Compound; Symmetry; Case; Method; Remark; ω_max(Γ) [cm⁻¹]; measured
RuCu₃Al₄; P4/mmm, #123; -; MACE-MPA-0 (machine-learned potential); without LO-TO splitting; 347; -
Ga₅N₃As₂; R3m, #160; +2% (10-10) biaxial strain; GGA-PBEsol; without LO-TO splitting; 603; -
ScIn3Se6; R3m; -; PET-OMat-S+D3(BJ) (machine-learned potential); without LO-TO splitting; 266; -
ScBi₂S₄Br; C2/m, #12; -; PET-MAD-S 1.6 (machine-learned potential); without LO-TO splitting; 292; -
Bi₂TeO₆; Ccce, #68; -; MACE-MPA-0 (machine-learned potential); without LO-TO splitting; 702; -
Ti₂NbPt; Fm-3m, #225; -; GGA-PBEsol; without LO-TO splitting; 253; -
Y2CN2O2; P-3m1; -1.5% biaxial strain in the (0001) plane; GGA-PBEsol; without LO-TO splitting; 2146; -
gamma-TiAl; P4/mmm; -3% uniaxial strain along [001]; HSE; without LO-TO splitting; 317; -
Hg₂STe; I-42d, #122; same cell size and shape as Cd₂STe; r²SCAN; without LO-TO splitting; 255; -
Cs₂CaZn₂Se₃S; Cm, #8; -; HSE; without LO-TO splitting; 252; -
magnetite (Fe₃O₄); -; -3% axial strain in the [001] direction; SevenNet-0 (machine-learned potential); without LO-TO splitting; 564; unstrained Fe3O4 (magnetite, Fd-3m): highest zone-centre phonon = 664.9 cm⁻¹ (A1g Raman mode, Lorentzian fit, Raman spectroscopy)
MgCa₃O₄; P-43m, #215; -; HSE; without LO-TO splitting; 479; -
MgPt₂In; I4/mmm, #139; -1.5% (001) biaxial strain; SevenNet-l3i5 (machine-learned potential); without LO-TO splitting; 273; -
MgHg₂Zn₃Te₆; P3m1, #156; -; HSE; without LO-TO splitting; 275; -
LaSc₃; P-6m2, #187; -; SevenNet-l3i5 (machine-learned potential); without LO-TO splitting; 204; -
HfTaNbC₃; Imm2, #44; -0.5% axial strain in the [100] direction; SevenNet-0 (machine-learned potential); without LO-TO splitting; 570; -